{"formula": "3C-silicon carbide", "sg": "F4̄3m", "case": "chromium atom occupying a carbon lattice site, q = +2, spin moment 2 μB, Cr relaxed off-site into an interstitial-vacancy-like configuration, without phonon-carrier scattering", "xc": "HSE06 (partly with r2SCAN force constants) + T-matrix and Boltzmann transport", "remark": "the same calculation in r2SCAN missed its lab check on dopants that give free carriers; the defect's scattering is probably a little low; leaves out scattering by the defect's spin or reorientation; may not be converged in the phonon mesh; from a small supercell, whose images affect the defect strongly; the force constants are rough", "phonon thermal conductivity at 300 K and a defect density of 1 × 10¹⁷ cm⁻³ [W/(m K)]": 537, "k_L (300 K, defect conc. 1e18 cm⁻³) [W/(m K)]": 507, "300 K lattice thermal conductivity at a defect density of 1E19 cm-3 [W/(m K)]": 362, "lattice contribution to the thermal conductivity at 300 K with 1 × 10²⁰ defects per cm³ [W/(m K)]": 159}
{"formula": "ZnInGaO4", "sg": "R3m", "case": "V on In's site, ordered model, charge +1, 1 unpaired electron, no free-carrier scattering, averaged over directions", "xc": "PBEsol (partly with r2SCAN force constants) + T-matrix and Boltzmann transport", "remark": "the same calculation in r2SCAN missed its lab check on dopants that give free carriers; the defect's scattering is probably a little low; leaves out scattering by the defect's spin or reorientation; the change in the bonds probably reaches beyond the atoms calculated; the real, disordered material conducts heat much less well; sensitive to a small gap between the defect's levels", "phonon thermal conductivity at 300 K and a defect density of 1 × 10¹⁷ cm⁻³ [W/(m K)]": 22.7, "k_L (300 K, defect conc. 1e18 cm⁻³) [W/(m K)]": 22.7, "300 K lattice thermal conductivity at a defect density of 1E19 cm-3 [W/(m K)]": 22.1, "lattice contribution to the thermal conductivity at 300 K with 1 × 10²⁰ defects per cm³ [W/(m K)]": 18.9, "300 K lattice thermal conductivity at a defect density of 1E21 cm-3 [W/(m K)]": 11.6}
{"formula": "w-aluminum nitride", "case": "interstitial cobalt, charge state -1, free-carrier scattering neglected, defect concentration 1 × 10²⁰ cm⁻³", "xc": "HSE06 (partly with r2SCAN force constants) + T-matrix and Boltzmann transport", "remark": "the same calculation in r2SCAN missed its lab check on dopants that give free carriers; the defect's scattering is probably a little low; from a small supercell, whose images affect the defect strongly", "in-plane (⊥ c) lattice thermal conductivity at 300 K [W/(m K)]": 138, "κ_L ∥ c at 300 K [W/(m K)]": 138}
{"formula": "α-Ga2O3", "sg": "R-3c", "case": "Mg on Ga's site, charge +1, no free-carrier scattering, 1e20 defects/cm³, averaged over directions", "xc": "r2SCAN + T-matrix and Boltzmann transport", "remark": "this method missed its lab check on dopants that give free carriers", "κ_lat at 300 K with the defects modeled as pure mass disorder [W/(m K)]": 15.9}
{"formula": "cubic BAs", "sg": "F-43m", "case": "interstitial P, charge +1, no free-carrier scattering, 1e20 defects/cm³", "xc": "r2SCAN + T-matrix and Boltzmann transport", "remark": "this method missed its lab check on dopants that give free carriers", "κ_lat at 300 K with defect-induced IFC changes alone (defect mass set to zero) [W/(m K)]": 86.9}
{"formula": "beta-silicon nitride", "case": "interstitial sodium, +1 charge state, 1 × 10²⁰ defects per cm³, excluding scattering by free carriers, isotropic average", "xc": "PBEsol (partly with r2SCAN force constants) + T-matrix and Boltzmann transport", "remark": "the same calculation in r2SCAN missed its lab check on dopants that give free carriers; the defect's scattering is probably a little low; this method makes the pure crystal's conductivity far too high; rough, as an atom is too loosely held to be harmonic", "κ_lat at 300 K with defect-induced IFC changes alone (defect mass set to zero) [W/(m K)]": 118}
{"formula": "wurtzite zinc(II) oxide", "case": "palladium atom occupying a zinc lattice site, charge state +1, 3 unpaired electrons, free-carrier scattering neglected, defect concentration 1 × 10²⁰ cm⁻³, directionally averaged", "xc": "r2SCAN + T-matrix and Boltzmann transport", "remark": "this method missed its lab check on dopants that give free carriers; leaves out scattering by the defect's spin or reorientation", "κ_lat at 300 K with the defects modeled as pure mass disorder [W/(m K)]": 42.9}
{"formula": "diamond cubic silicon", "case": "interstitial tantalum, 1 × 10^20 defects per cm^3, each with charge +2 and 3 unpaired electrons, no phonon scattering by free carriers", "xc": "HSE06 (partly with r2SCAN force constants) + T-matrix and Boltzmann transport", "remark": "the same calculation in r2SCAN missed its lab check on dopants that give free carriers; leaves out scattering by the defect's spin or reorientation", "κ_lat at 300 K with defect-induced IFC changes alone (defect mass set to zero) [W/(m K)]": 115}
{"formula": "rocksalt magnesia", "case": "titanium atom occupying a magnesium lattice site, defect charge +1, spin moment 1 μ_B, 1×10²⁰ defects per cm³, phonon-electron scattering not included", "xc": "PBEsol (partly with r2SCAN force constants) + T-matrix and Boltzmann transport", "remark": "the same calculation in r2SCAN missed its lab check on dopants that give free carriers; the defect's scattering is probably a little low; leaves out scattering by the defect's spin or reorientation; sensitive to a small gap between the defect's levels", "phonon thermal conductivity k_ph at 300 K for a Casimir length of 20 nm [W/(m K)]": 18.2, "phonon thermal conductivity k_ph at 300 K for a Casimir length of 100 nm [W/(m K)]": 29.3, "phonon thermal conductivity k_ph at 300 K for a Casimir length of 1000 nm [W/(m K)]": 39.4}
{"formula": "cubic gallium(III) arsenide", "case": "interstitial tantalum, 1 × 10^20 defects per cm^3, each with charge +2 and 3 unpaired electrons, no phonon scattering by free carriers", "xc": "PBEsol (partly with r2SCAN force constants) + T-matrix and Boltzmann transport", "remark": "the same calculation in r2SCAN missed its lab check on dopants that give free carriers; the defect's scattering is probably a little low; leaves out scattering by the defect's spin or reorientation", "phonon thermal conductivity k_ph at 300 K for a Casimir length of 20 nm [W/(m K)]": 4.33, "phonon thermal conductivity k_ph at 300 K for a Casimir length of 100 nm [W/(m K)]": 7.76, "phonon thermal conductivity k_ph at 300 K for a Casimir length of 1000 nm [W/(m K)]": 12.6}
{"formula": "zinc-blende InP", "sg": "F-43m", "case": "W on In's site, neutral, 1 unpaired electron, 1e20 defects/cm³", "xc": "HSE06 (partly with r2SCAN force constants) + T-matrix and Boltzmann transport", "remark": "the same calculation in r2SCAN missed its lab check; leaves out scattering by the defect's spin or reorientation; from a small supercell, whose images affect the defect strongly", "κ_lat at 300 K with the defects modeled as pure mass disorder [W/(m K)]": 37.3, "lattice thermal conductivity at 300 K with defect scattering from force-constant changes only [W/(m K)]": 34.1}
{"formula": "rutile SnO2", "sg": "P42/mnm", "case": "Mg on Sn's site, charge -1, 1 unpaired electron, no free-carrier scattering, 1e20 defects/cm³", "xc": "PBEsol (partly with r2SCAN force constants) + T-matrix and Boltzmann transport", "remark": "the same calculation in r2SCAN missed its lab check on dopants that give free carriers; the defect's scattering is probably a little low; leaves out scattering by the defect's spin or reorientation; the change in the bonds probably reaches beyond the atoms calculated; sensitive to a small gap between the defect's levels", "in-plane (⊥ c) lattice thermal conductivity at 300 K [W/(m K)]": 23.9, "κ_L ∥ c at 300 K [W/(m K)]": 32.6}
{"formula": "zinc-blende BP", "sg": "F-43m", "case": "Cr on B's site, charge -1, no free-carrier scattering", "xc": "PBEsol (partly with r2SCAN force constants) + T-matrix and Boltzmann transport", "remark": "the same calculation in r2SCAN missed its lab check on dopants that give free carriers; from a small supercell, whose images affect the defect strongly", "phonon thermal conductivity at 300 K and a defect density of 1 × 10¹⁷ cm⁻³ [W/(m K)]": 491, "k_L (300 K, defect conc. 1e18 cm⁻³) [W/(m K)]": 458, "300 K lattice thermal conductivity at a defect density of 1E19 cm-3 [W/(m K)]": 336, "lattice contribution to the thermal conductivity at 300 K with 1 × 10²⁰ defects per cm³ [W/(m K)]": 166, "300 K lattice thermal conductivity at a defect density of 1E21 cm-3 [W/(m K)]": 60.0}
{"formula": "zinc-blende AlP", "sg": "F-43m", "case": "interstitial H, charge -1, no free-carrier scattering, 1e20 defects/cm³", "xc": "r2SCAN + T-matrix and Boltzmann transport", "remark": "this method missed its lab check on dopants that give free carriers; the defect's scattering is probably a little low", "phonon thermal conductivity k_ph at 300 K for a Casimir length of 20 nm [W/(m K)]": 11.0, "phonon thermal conductivity k_ph at 300 K for a Casimir length of 100 nm [W/(m K)]": 21.6, "phonon thermal conductivity k_ph at 300 K for a Casimir length of 1000 nm [W/(m K)]": 34.0}